Within G₀W₀@r2SCAN, Zr3Hf4PbO16 (P1) (start: r²SCAN, carriers: electrons) is found to have a smallest principal electron effective mass (G₀W₀) of 3.38 m0, an electron effective mass m* from one-shot GW along the axis of largest mass of 15.88 m0, an n-type DOS effective mass md* at the G₀W₀ level of 8.57 m0, an assured electron density-of-states effective mass (G0W0) of 8.57 m0, an n-type Fermi surface complexity factor Nv*K* from G0W0 of 1.7 and an assured Nv*K* for electrons from one-shot GW of 1.7.
Within G₀W₀@r2SCAN, SnZn16Si15N32 (P1) (start: r²SCAN, carriers: electrons) is found to have a smallest principal electron effective mass (G₀W₀) of 0.31 m0, an electron effective mass m* from one-shot GW along the axis of largest mass of 0.35 m0, an n-type DOS effective mass md* at the G₀W₀ level of 0.32 m0, an assured electron density-of-states effective mass (G0W0) of 0.32 m0, an n-type Fermi surface complexity factor Nv*K* from G0W0 of 1 and an assured Nv*K* for electrons from one-shot GW of 1.
1T-HfS2 (P-3m1) (start: r²SCAN, carriers: electrons) was studied in G₀W₀@r2SCAN, where its smallest principal electron effective mass (G₀W₀) equals 0.47 m0, its electron effective mass m* from one-shot GW along the axis of largest mass equals 2.78 m0, its assured electron density-of-states effective mass (G0W0) equals 2.20 m0, its n-type Fermi surface complexity factor Nv*K* from G0W0 equals 6.2 and its assured Nv*K* for electrons from one-shot GW equals 6.2.
SrC2 (P3_121) (start: r²SCAN, carriers: electrons) was studied in G₀W₀@r2SCAN, where its smallest principal electron effective mass (G₀W₀) equals 0.51 m0, its electron effective mass m* from one-shot GW along the axis of largest mass equals 0.70 m0, its assured electron density-of-states effective mass (G0W0) equals 1.33 m0, its n-type Fermi surface complexity factor Nv*K* from G0W0 equals 3.7 and its assured Nv*K* for electrons from one-shot GW equals 3.7.
Within G₀W₀@r2SCAN, Al4BeMg3Si4C9 (Cmcm) (start: r²SCAN, carriers: electrons) is found to have a smallest principal electron effective mass (G₀W₀) of 0.24 m0, an electron effective mass m* from one-shot GW along the axis of largest mass of 0.59 m0, an n-type DOS effective mass md* at the G₀W₀ level of 0.38 m0, an assured electron density-of-states effective mass (G0W0) of 0.34 m0, an n-type Fermi surface complexity factor Nv*K* from G0W0 of 1.3 and an assured Nv*K* for electrons from one-shot GW of 1.1.
Ga2Si3O9 (P-1) (start: r²SCAN, carriers: electrons) was studied in G₀W₀@r2SCAN, where its smallest principal electron effective mass (G₀W₀) equals 0.37 m0, its electron effective mass m* from one-shot GW along the axis of largest mass equals 0.41 m0, its assured electron density-of-states effective mass (G0W0) equals 0.38 m0, its n-type Fermi surface complexity factor Nv*K* from G0W0 equals 1 and its assured Nv*K* for electrons from one-shot GW equals 1.